According to hybrid DFT (HSE06), SrGeTeO6 [P312, trigonal] has a computed direct band gap of 5.36 eV and a computed E_gap with SO coupling of 5.18 eV.
According to r²SCAN+rVV10, orthorhombic inverse perovskite Sr3SiO has a lattice contribution to the thermal conductivity at room temperature, maximized over direction (Boltzmann equation, r2SCAN functional) of 2.87 W/(m·K).
According to hybrid DFT (HSE06), stannite Cu2ZnGeS4 [I-42m] has a κph(300 K) along a from HSE06 Boltzmann transport calculations of 8.42 W/(m·K), a κL along b at room temperature (BTE, HSE06) of 8.42 W/(m·K), a c-axis lattice thermal conductivity at room temperature from the Boltzmann transport equation with HSE06 of 7.40 W/(m·K), a phonon MFP at 50% of cumulative κL at room temperature from the HSE06 Boltzmann transport equation of 154.1 nm, a directionally averaged lattice thermal conductivity κL of the isotopically pure crystal at room temperature from the HSE06 phonon BTE of 8.17 W/(m·K) and a fraction of the scattering of heat-carrying phonons arising from four-phonon (4ph) processes in an HSE06 Boltzmann transport calculation at room temperature of 14.0 %.
According to DFT (r2SCAN), Be2GeSiP4 [I-4, tetragonal] has a bulk modulus B0 of 95 GPa.
According to DFT (r2SCAN), AlRhSc2(102) [P4/mmm, tetragonal] has a workfunction of 3.75 eV.
At the r²SCAN+rVV10 level, InGeSe3 [P-31m, trigonal] shows a lattice contribution to the thermal conductivity along a at room temperature (Boltzmann transport, r2SCAN functional) of 4.56 W/(m·K), a lattice thermal conductivity along the b axis at room temperature (BTE, r2SCAN) of 4.56 W/(m·K), a κL,c(300 K) from DFT (r2SCAN) + phonon BTE of 1.29 W/(m·K), a phonon mean free path at which the normalized cumulative κL reaches 0.5 (BTE with r2SCAN, T = 300 K) of 52.4 nm, a mean κ_lat at room temperature with no phonon–isotope scattering (r2SCAN phonon BTE) of 3.50 W/(m·K) and a proportion of heat-carrying phonon scattering due to four-phonon interactions in an r2SCAN BTE calculation at room temperature of 6.1 %.
At the hybrid DFT (HSE06) level, AuCs3Ge4 [Pmmn, orthorhombic] shows a computed direct band gap of 1.45 eV.
According to DFT (r2SCAN), Zn5Dy [P6/mmm, hexagonal] has a bulk modulus B0 of 93 GPa.
At the DFT (r2SCAN) level, Ti5Mo3 [R-3m] shows a cell volume per atom of 16.2 Å³/atom.
At the DFT (r2SCAN) level, ThCo2Ge2 [I4/mmm] shows a rigidity modulus of 75 GPa and an E of 192 GPa.
According to r²SCAN+U with independent particles and r²SCAN+U's gap, where absorption reaches 1 per μm, GdFeO3-type VTbO3 has an absorption onset (α = 1 μm⁻¹) of 1.58 eV.
At the DFT (r2SCAN) level, Zr2Ti2C3 [C2/m] shows a bulk modulus B0 of 186 GPa.
According to DFT (r2SCAN), Y2NiMnO6 [P21/c] has a cell volume per atom of 10.8 Å³/atom.
At the DFT (r2SCAN) level, Fe11VY(010) [Imm2, orthorhombic] shows a surface formation energy of 2.26 J/m2.
At the strained cells' levels (r²SCAN, without spin-orbit coupling) level, Ga2Sr3As4 [C2/c, monoclinic] shows a valence-band deformation potential of 1.5 eV.
At the DFT (r2SCAN) level, Au5Ag3(110) [Cmmm, orthorhombic] shows a workfunction of 4.82 eV.
According to HSE06 with spin-orbit coupling where it matters, at 300 K, BeZn3Te4 [I-42m, tetragonal] has a density of states effective mass of holes calculated with the HSE06 hybrid functional of 0.57 m₀.
According to r²SCAN, from the optical spectrum, Ga7Cu2Ru [P4/mnc, tetragonal] has a Drude plasma frequency of 3.41 eV.
According to r²SCAN+rVV10, TaBi6O12 [R-3, rhombohedral] has a rigidity modulus of 29 GPa and an E of 78 GPa.
According to DFT (r2SCAN), RhBiO3 [Pnma, orthorhombic] has a magnetization M of 0.00 μB per atom.
According to DD-r²SCANH with spin-orbit coupling, ZnLu2S4 [Pnma, orthorhombic] has a computed band gap of 3.80 eV. Experimentally, it has a band gap of 3.7 eV (olivine type).
At the HSE06 with spin-orbit coupling where it matters, at 300 K level, Nb2SrO4 [Pbcm, orthorhombic] shows a density of states effective mass of holes calculated with the HSE06 hybrid functional of 0.64 m₀.
At the hybrid DFT (HSE06) level, Ca2InTaO6 [P21/c] shows a magnetization M of 0.00 μB per atom.
According to DFT (r2SCAN), CuAl2-type iron hemiboride has a D_calc of 7.41 g/cc, an energy relative to the most stable decomposition products of -28 meV atom⁻¹, a cohesive energy (E_coh) of 5.42 eV per atom and an electronic density of states at the Fermi level N(EF) of 0.51 per eV per atom. When it is measured, the density is 7.3 g/cm³ (tetragonal).
At the r²SCAN+DMFT at 600 K with J = 1.08 eV and a fixed double counting level, AlNi6Co [Fm-3m, cubic] (j: 1.08, double counting: fixed, bands: r2scan, kelvin: 600) shows a sensitivity of the electrical resistivity to a factor-of-ten decrease in the assumed scattering rate of 31 % and a κel (DMFT, PM phase, T = 600 K) of 31.7 W/(m·K).
At the DFT (r2SCAN) level, Al3Ni2Y [P6/mmm, hexagonal] shows a rigidity modulus of 78 GPa and an E of 194 GPa.
At the DFT (r2SCAN) level, a (100)-oriented surface of oldhamite (calcium sulphide) shows a VBM depth below vacuum of 5.07 eV.
According to DFT (r2SCAN), CeThSi4 [I-4m2] has a ΔEf of -0.64 eV per atom.
According to DFT (r2SCAN), Mg14SnBi [P-6m2] has a ΔEf of -0.04 eV per atom.
At the DFT (r2SCAN) level, Fe12SiB5 [Immm, orthorhombic] shows a magnetization M of 1.51 μB per atom.
According to DFT (r2SCAN), YDyO3 [C2, monoclinic] has a cell volume per atom of 14.9 Å³/atom.
At the DFT (r2SCAN) level, IrPtO4 [Cmmm, orthorhombic] (remark: the magnetic order is undecided) shows a highest magnetic moment on any atom of 0.38 Bohr magnetons, a volume magnetization μ0M of 0.00 T, an absolute spin polarisation at the Fermi level of 0.00 % and an energy by which FM order is favored over the best competing order of -3 meV per magnetic atom.